Computed values

perovskite CaTiO3 with 4 Bi for Ca and 4 Sc for Ti in 8 formula units (one quasi-random cell, stress-free, space group Cc, pseudocubic axes a ≤ b ≤ c) was studied in PBEsol on r2SCAN+rVV10 geometries (remark: not checked against measurements), where its mean Z*_aa(Ti) equals 5.72 e, its bb component of the Born effective charge tensor averaged over Ti sites equals 5.72 e, its average Born effective charge of Ti along the c axis equals 5.77 e, its mean Z*_aa(Sc) equals 4.25 e, its bb component of the Born effective charge tensor averaged over Sc sites equals 4.25 e and its average Born effective charge of Sc along the c axis equals 4.16 e.

Within PBEsol on r2SCAN+rVV10 geometries, an anatase cell of 16 TiO₂ units with 1 Y and 1 P occupying Ti positions (lowest-energy configuration found, zero stress, space group Pm, axes of the ideal anatase cell with a ≤ b) (remark: not checked against measurements) is found to have a mean Z*_aa(Ti) of 6.78 e, a bb component of the Born effective charge tensor averaged over Ti sites of 5.84 e, an average Born effective charge of Ti along the c axis of 5.24 e, a mean Z*_aa(Y) of 3.42 e, a bb component of the Born effective charge tensor averaged over Y sites of 4.60 e and an average Born effective charge of Y along the c axis of 4.91 e.

perovskite CaTiO3 with 4 La for Ca and 4 Sc for Ti in 8 formula units (one quasi-random cell, stress-free, space group P1, pseudocubic axes a ≤ b ≤ c) was studied in PBEsol on r2SCAN+rVV10 geometries (remark: not checked against measurements), where its mean Z*_aa(Ti) equals 6.07 e, its bb component of the Born effective charge tensor averaged over Ti sites equals 5.89 e, its average Born effective charge of Ti along the c axis equals 5.99 e, its mean Z*_aa(Sc) equals 4.31 e, its bb component of the Born effective charge tensor averaged over Sc sites equals 4.33 e and its average Born effective charge of Sc along the c axis equals 4.49 e.

perovskite BaTiO3 with 2 K for Ba and 2 Nb for Ti in 8 formula units (one quasi-random cell, stress-free, space group Cm, pseudocubic axes a ≤ b ≤ c) was studied in PBEsol on r2SCAN+rVV10 geometries (remark: not checked against measurements), where its mean Z*_aa(Ti) equals 6.52 e, its bb component of the Born effective charge tensor averaged over Ti sites equals 6.52 e, its average Born effective charge of Ti along the c axis equals 5.65 e, its mean Z*_aa(Nb) equals 8.14 e, its bb component of the Born effective charge tensor averaged over Nb sites equals 8.14 e and its average Born effective charge of Nb along the c axis equals 7.84 e.

Within PBEsol on r2SCAN+rVV10 geometries, anatase TiO₂ co-doped with 1 Dy on Ti and 1 F on O sites per 16 formula units (lowest-energy configuration found, zero stress, space group Pm, axes of the ideal anatase cell with a ≤ b) (remark: not checked against measurements; functionals give different space groups) is found to have a mean Z*_aa(Ti) of 6.30 e, a bb component of the Born effective charge tensor averaged over Ti sites of 6.41 e, an average Born effective charge of Ti along the c axis of 5.60 e, a mean Z*_aa(Dy) of 3.72 e, a bb component of the Born effective charge tensor averaged over Dy sites of 4.58 e and an average Born effective charge of Dy along the c axis of 4.25 e.

Within PBEsol on r2SCAN+rVV10 geometries, the 8-formula-unit BaTiO₃ perovskite supercell with 1 Sr substituted for Ba and 1 Hf for Ti (1 SQS cell, unstressed, sp. gr. R3m, a_pc ≤ b_pc ≤ c_pc) (remark: not checked against measurements) is found to have a mean Z*_aa(Ti) of 6.08 e, a bb component of the Born effective charge tensor averaged over Ti sites of 6.08 e, an average Born effective charge of Ti along the c axis of 6.08 e, a mean Z*_aa(Hf) of 6.60 e, a bb component of the Born effective charge tensor averaged over Hf sites of 6.60 e and an average Born effective charge of Hf along the c axis of 6.60 e.

a rutile cell of 16 TiO₂ formula units in which 1 Pb and 2 Ta occupy Ti sites (most stable of the configurations tested, unstressed P1 structure, axes as in ideal rutile with a ≤ b) was studied in PBEsol on r2SCAN+rVV10 geometries (remark: not checked against measurements; the rutile cell can't hold a distortion that may lower it), where its mean Z*_aa(Ti) equals 6.04 e, its bb component of the Born effective charge tensor averaged over Ti sites equals 6.09 e, its average Born effective charge of Ti along the c axis equals 7.12 e, its mean Z*_aa(Ta) equals 7.43 e, its bb component of the Born effective charge tensor averaged over Ta sites equals 7.22 e and its average Born effective charge of Ta along the c axis equals 8.77 e.

perovskite-type CaTiO₃ containing 4 K on Ca sites and 4 Nb on Ti sites per 8 formula units (single SQS, zero stress, space group P1, pseudocubic axes with a ≤ b ≤ c) was studied in PBEsol on r2SCAN+rVV10 geometries (remark: not checked against measurements), where its mean Z*_aa(Ti) equals 7.17 e, its bb component of the Born effective charge tensor averaged over Ti sites equals 6.71 e, its average Born effective charge of Ti along the c axis equals 5.99 e, its mean Z*_aa(Nb) equals 8.24 e, its bb component of the Born effective charge tensor averaged over Nb sites equals 8.25 e and its average Born effective charge of Nb along the c axis equals 7.33 e.